Computed values

With r²SCAN, we obtain for a trigonal La4SrSi3O13(0001) slab [#147] (remark: may be polar) a surface energy γ of 1.5 J m-2. Calculations on a monoclinic Zn3P2S8(110) slab [#5] with r²SCAN yield a surface energy γ of 0.2 J m-2. Calculations on hexagonal Zr4GaN3 [#194] with GGA-PBEsol yield a density of 7.19 g/cm^3, an energy above the convex hull of competing phases of 7 meV/atom and a density of states at the Fermi energy of 0.24 per eV per atom. With HSE, we obtain for monoclinic PmS2 [#14] (remark: 4f levels left out) a calculated smallest valence-to-conduction band separation at the same k-point of 1.75 eV. Calculations on a monoclinic CuNa2F4(10-2) slab [#14] with r²SCAN yield a surface energy γ of 0.3 J m-2. Calculations on hexagonal CoCaOTe [#186] with HSE yield a calculated smallest valence-to-conduction band separation at the same k-point of 2.01 eV. With HSE, we obtain for orthorhombic AlMgON [#29] a volume of 11 Å3/atom. With r²SCAN, we obtain for rhombohedral Al16Ta8C21 [#160] (no spin) a density of 7.17 g/cm^3, an atomisation energy per atom of 6.47 eV atom⁻¹ and a density of states at the Fermi energy of 0.093 per eV per atom. Calculations on SrSmAlO4 [Cmcm] with r²SCAN yield a formation energy per atom of -3.4 eV atom⁻¹. With r²SCAN, we obtain for tetragonal CuSbAs2 [#122] a magnetic moment of 0.0 μB/atom. With r²SCAN, we obtain for orthorhombic In3Ni2Sr3 [#63] a modulus of rigidity of 19 GPa and a Young's modulus E of 49 GPa. With r2SCANh, we obtain for triclinic Ga8Ag7NaO16 [#1] a calculated band gap in the presence of spin-orbit coupling of 1.65 eV, a density of 6.12 g/cm^3 and an energy above the convex hull of competing phases of 63 meV/atom.